DFT results

Q: What does PBE0-D3(BJ)/SMD//B3LYP-D4 give for the aqueous cleavage of the Si-O bond of Si(OH)2-O in the ring Si(OH)2O(Si(OH)2O)3 (a cluster model of SiO2) by HF (associative pathway, 3 additional explicit waters, etchant concentration 1 mol/L) (remark: this method missed its lab check)?
A: The Gibbs free energy of the product complex relative to the separated reactants at 25 °C is -10.7 kJ mol⁻¹.

Task: estimate the ωB97M-V/C-PCM//B3LYP-D4 result for Si–F bond cleavage in Si(OH)F₂-F via acid hydrolysis with H₃O⁺ in water (associative pathway, 3 additional explicit waters, etchant concentration 1 mol/L) (remark: this method missed its lab check; probably too high, as the hydronium must stay beside the bond).
Answer: Gibbs free energy of the product complex relative to the separated reactants at 25 °C 71.4 kJ mol⁻¹

Q: What does r²SCAN-D4/SMD//B3LYP-D4 give for Si-Si scission by F⁻(aq) (Si model cluster: Si(OH)₃-SiH₃) (associative pathway, 6 additional explicit waters, etchant concentration 1 mol/L) (remark: this method missed its lab check)?
A: The Gibbs free energy of the product complex relative to the separated reactants at 25 °C is -98.4 kJ mol⁻¹.

Q: What does ωB97M-V/SMD//B3LYP-D4 give for the breaking of the Ga-As bond in a cluster model of GaAs, GaCl₂(H₂O)-AsH₂, on reaction with H₃PO₄ in the aqueous phase (3 extra explicit H2O, [etchant] = 1 M, incoming ligand coordinates to the metal first) (remark: this method missed its lab check; includes the metal's uptake of water; the metal may hold too few waters)?
A: The Gibbs free energy of the product complex relative to the separated reactants at 25 °C is -10.1 kJ mol⁻¹.

Q: What does DLPNO-CCSD(T)/CBS//B3LYP-D4 plus ωB97M-V/SMD solvation give for the scission of the Si-N bond of Si(NH₂)₃-NH₂ (a Si3N4 model cluster) by NH₂O⁻ in aqueous solution (associative pathway, 3 additional explicit waters, etchant concentration 1 mol/L) (remark: this method missed its lab check)?
A: The Gibbs free energy of the product complex relative to the separated reactants at 25 °C is -16.4 kJ mol⁻¹.

Task: estimate the PBE0-D3(BJ)/SMD//B3LYP-D4 result for the aqueous cleavage of the Si-N bond of Si(NH2)2F-NHSiH3 (a cluster model of silicon nitride) by NH2OH (by its O) (associative pathway, 3 additional explicit waters, etchant concentration 1 mol/L) (remark: this method missed its lab check).
Answer: Gibbs free energy of the product complex relative to the separated reactants at 25 °C -23.9 kJ mol⁻¹

Q: What does PBE0-D3(BJ)/SMD//B3LYP-D4 give for the Si(NHSiH₃)(OSiH₃)(OH)-NHSiH₃ + F⁻ reaction in water (Si–N cleavage, silicon oxynitride cluster model) (associative pathway, 3 additional explicit waters, etchant concentration 1 mol/L) (remark: this method missed its lab check)?
A: The Gibbs free energy of the product complex relative to the separated reactants at 25 °C is 7.7 kJ mol⁻¹.

Q: What does LC-ωPBE-D3(BJ)/SMD//B3LYP-D4 give for the aqueous cleavage of the Ge-Si bond of GeH2(OH)-SiH3 (a cluster model of SiGe) by OH⁻ (3 further explicit waters, etchant at 1 mol/L, associative path) (remark: this method missed its lab check)?
A: The Gibbs free energy of the product complex relative to the separated reactants at 25 °C is 3.4 kJ mol⁻¹.

Task: estimate the ωB97M-V/C-PCM//B3LYP-D4 result for the aqueous cleavage of the B-N bond of B(OH)2-NHB(NH2)2 (a cluster model of boron nitride) by H3PO4 (associative pathway, 3 additional explicit waters, etchant concentration 1 mol/L) (remark: this method missed its lab check).
Answer: Gibbs free energy of the product complex relative to the separated reactants at 25 °C -29.7 kJ mol⁻¹

Q: What does r²SCAN-D4/SMD//B3LYP-D4 give for the aqueous cleavage of the Si-N bond of Si(NH2)3-NH2 (a cluster model of silicon nitride) by water (helped by ethylenediamine) (3 further explicit waters, etchant at 1 mol/L, associative path) (remark: this method missed its lab check)?
A: The Gibbs free energy of the product complex relative to the separated reactants at 25 °C is -40.5 kJ mol⁻¹.

Q: What does PBE0-D3(BJ)/SMD//B3LYP-D4 give for the breaking of the Si-Sn bond in a cluster model of SiGeSn, SiF₃-SnH₃, on reaction with HF in the aqueous phase (associative pathway, 3 additional explicit waters, etchant concentration 1 mol/L) (remark: this method missed its lab check)?
A: The Gibbs free energy of the product complex relative to the separated reactants at 25 °C is -66.5 kJ mol⁻¹.

Q: What does DLPNO-CCSD(T)/CBS//B3LYP-D4 plus ωB97M-V/SMD solvation give for the aqueous cleavage of the Si-Si bond of SiH3-SiH3 (a cluster model of silicon) by F⁻ with NH4⁺ (3 additional explicit water molecules, 1 M preassociated etchant, associative pathway) (remark: this method missed its lab check)?
A: The Gibbs free energy of the product complex relative to the separated reactants at 25 °C is -30.3 kJ mol⁻¹.

Task: estimate the DLPNO-CCSD(T)/CBS//B3LYP-D4 plus ωB97M-V/SMD solvation result for Si–N bond cleavage by F⁻ in the silicon nitride cluster model Si(NH₂)₂(OH)-NHSiH₃ in aqueous solution (associative pathway, 3 additional explicit waters, etchant concentration 1 mol/L) (remark: this method missed its lab check).
Answer: Gibbs free energy of the product complex relative to the separated reactants at 25 °C 15.5 kJ mol⁻¹

Q: What does r²SCAN-D4/SMD//B3LYP-D4 give for the aqueous cleavage of the Si-Si bond of Si(OSiH3)(SiH3)(OH)-SiH3 (a cluster model of silicon with oxygen) by HF2⁻ (associative pathway, 3 additional explicit waters, etchant concentration 1 mol/L) (remark: this method missed its lab check)?
A: The Gibbs free energy of the product complex relative to the separated reactants at 25 °C is -110.9 kJ mol⁻¹.

Q: What does r²SCAN-D4/SMD//B3LYP-D4 give for Si–Si scission by HCl(aq) in SiH₃-SiH₃ (Si cluster model) (adduct-free direct pathway, 1 M etchant as a preformed complex, 3 added explicit waters) (remark: this method missed its lab check; a structure keeps a stray imaginary mode)?
A: The Gibbs free energy of the product complex relative to the separated reactants at 25 °C is -22.0 kJ mol⁻¹.

Task: estimate the PBE0-D3(BJ)/SMD//B3LYP-D4 result for the Si–O cleavage reaction of Si(OH)₂F-OH with HF₂⁻ (solvent: water) (associative pathway, 3 additional explicit waters, etchant concentration 1 mol/L) (remark: this method missed its lab check).
Answer: Gibbs free energy of the product complex relative to the separated reactants at 25 °C -9.7 kJ mol⁻¹

Q: What does ωB97M-V/C-PCM//B3LYP-D4 give for the reaction in water in which HF, acting with acetic acid, cleaves the Si–O bond of a Si(OH)₂F-OSiH₃ cluster used to model SiO₂ (3 additional explicit water molecules, 1 M preassociated etchant, associative pathway) (remark: this method missed its lab check)?
A: The Gibbs free energy of the product complex relative to the separated reactants at 25 °C is 24.7 kJ mol⁻¹.

Task: estimate the PBE0-D3(BJ)/SMD//B3LYP-D4 result for the aqueous oxidation of the Si-Si bond of Si(OH)3-SiH3 (a cluster model of silicon) by H2O2 with HCl (3 further explicit waters, etchant at 1 mol/L, its parts already together, multistep oxidation) (remark: this method missed its lab check).
Answer: Gibbs free energy of the product complex relative to the separated reactants at 25 °C -522.2 kJ mol⁻¹

Task: estimate the ωB97M-V/C-PCM//B3LYP-D4 result for the combined attack of HF and H₃O⁺ on a SiF₃-OSi(OH)₂F cluster representing SiO₂ with Si–O bond rupture in aqueous medium (3 additional explicit water molecules, 1 M preassociated etchant, associative pathway) (remark: this method missed its lab check).
Answer: Gibbs free energy of the product complex relative to the separated reactants at 25 °C 52.8 kJ mol⁻¹

Q: What does ωB97M-V/SMD//B3LYP-D4 give for the aqueous reaction Si(OH)₃-N(SiH₃)₂ + F⁻ + NH₄⁺ (Si–N cleavage, silicon nitride cluster model) (3 additional explicit water molecules, 1 M preassociated etchant, associative pathway) (remark: this method missed its lab check)?
A: The Gibbs free energy of the product complex relative to the separated reactants at 25 °C is 2.5 kJ mol⁻¹.

Task: estimate the r²SCAN-D4/SMD//B3LYP-D4 result for the aqueous cleavage of the Ge-Si bond of Ge(SiH3)(OH)2-SiH3 (a cluster model of SiGe) by F⁻ (3 further explicit waters, etchant at 1 mol/L, associative path) (remark: this method missed its lab check).
Answer: Gibbs free energy of the product complex relative to the separated reactants at 25 °C 4.5 kJ mol⁻¹

Q: What does PBE0-D3(BJ)/SMD//B3LYP-D4 give for OH⁻-mediated Si–Ge bond scission in the SiGe model cluster SiH(GeH₃)(OH)-GeH₃ in water (associative pathway, 3 additional explicit waters, etchant concentration 1 mol/L) (remark: this method missed its lab check)?
A: The Gibbs free energy of the product complex relative to the separated reactants at 25 °C is -75.4 kJ mol⁻¹.

Task: estimate the PBE0-D3(BJ)/SMD//B3LYP-D4 result for acid hydrolysis of the Si–N bond in the silicon nitride cluster model Si(NH₂)(OH)₂-NH₂ by H₃O⁺ in aqueous solution (associative pathway, 3 additional explicit waters, etchant concentration 1 mol/L) (remark: this method missed its lab check).
Answer: Gibbs free energy of the product complex relative to the separated reactants at 25 °C -93.4 kJ mol⁻¹

Task: estimate the LC-ωPBE-D3(BJ)/SMD//B3LYP-D4 result for the reaction in water in which HF, acting with acetic acid, cleaves the Si–O bond of a Si(OH)₃-OSi(OH)₃ cluster used to model SiO₂ (3 additional explicit water molecules, 1 M preassociated etchant, associative pathway) (remark: this method missed its lab check).
Answer: Gibbs free energy of the product complex relative to the separated reactants at 25 °C 9.9 kJ mol⁻¹

Task: estimate the r²SCAN-D4/SMD//B3LYP-D4 result for the aqueous cleavage of the Si-Si bond of SiH-Si at a corner of a ten-atom cage cut from silicon and capped with H, as on a (111) face (a cluster model of silicon) by F⁻ (associative pathway, 3 additional explicit waters, etchant concentration 1 mol/L) (remark: this method missed its lab check).
Answer: Gibbs free energy of the product complex relative to the separated reactants at 25 °C 8.4 kJ mol⁻¹

Q: What does ωB97M-V/SMD//B3LYP-D4 give for the aqueous cleavage of the Ga-As bond of Ga(OH)2(H2O)-AsH2 (a cluster model of GaAs) by H2SO4 (3 further explicit waters, etchant at 1 mol/L, its parts already together, a path on which the metal first binds the new group) (remark: this method missed its lab check; includes the metal's uptake of water; the metal may hold too few waters)?
A: The Gibbs free energy of the product complex relative to the separated reactants at 25 °C is -41.1 kJ mol⁻¹.

Task: estimate the LC-ωPBE-D3(BJ)/SMD//B3LYP-D4 result for OH⁻-mediated Ge–Si bond scission in the SiGe model cluster Ge(OH)₃-SiH₃ in water (associative pathway, 3 additional explicit waters, etchant concentration 1 mol/L) (remark: this method missed its lab check).
Answer: Gibbs free energy of the product complex relative to the separated reactants at 25 °C -18.9 kJ mol⁻¹

Q: What does ωB97M-V/C-PCM//B3LYP-D4 give for the Ge(OH)₂F-SiH₃ + H₂O₂ reaction in water (Ge–Si bond oxidation, cluster model of SiGe) (3 extra explicit H2O, [etchant] = 1 M, multistep oxidation pathway) (remark: this method missed its lab check)?
A: The Gibbs free energy of the product complex relative to the separated reactants at 25 °C is -422.9 kJ mol⁻¹.

Task: estimate the ωB97M-V/C-PCM//B3LYP-D4 result for HF-mediated In–O bond scission in [In(OH)₃–OSi(OH)₃]⁻ (In silicate cluster model) in water (3 extra explicit H2O, [etchant] = 1 M, incoming ligand coordinates to the metal first) (remark: this method missed its lab check; includes the metal's uptake of water; the metal may hold too few waters; forms with a further bridge, which can be much lower, were left out).
Answer: Gibbs free energy of the product complex relative to the separated reactants at 25 °C -17.7 kJ mol⁻¹

Task: estimate the ωB97M-V/C-PCM//B3LYP-D4 result for the aqueous cleavage of the Si-N bond of Si(NHSiH3)2F-NHSiH3 (a cluster model of silicon nitride) by H2PO4⁻ (3 further explicit waters, etchant at 1 mol/L, associative path) (remark: this method missed its lab check).
Answer: Gibbs free energy of the product complex relative to the separated reactants at 25 °C 1.0 kJ mol⁻¹

Task: estimate the r²SCAN-D4/SMD//B3LYP-D4 result for HF₂⁻-mediated Sc–O bond scission in the Sc₂O₃ model cluster Sc(OH)F(H₂O)-OSc(OH)₂(H₂O) in water (3 extra explicit H2O, [etchant] = 1 M, incoming ligand coordinates to the metal first) (remark: this method missed its lab check; includes the metal's uptake of water; the metal may hold too few waters; forms with a further bridge, which can be much lower, were left out).
Answer: Gibbs free energy of the product complex relative to the separated reactants at 25 °C -109.6 kJ mol⁻¹

Task: estimate the PBE0-D3(BJ)/SMD//B3LYP-D4 result for the aqueous cleavage of the Si-O bond of Si(OSiH3)2(OH)-OSiH3 (a cluster model of SiO2) by H3PO4 with H3O⁺ (3 further explicit waters, etchant at 1 mol/L, its parts already together, associative path) (remark: this method missed its lab check).
Answer: Gibbs free energy of the product complex relative to the separated reactants at 25 °C 27.0 kJ mol⁻¹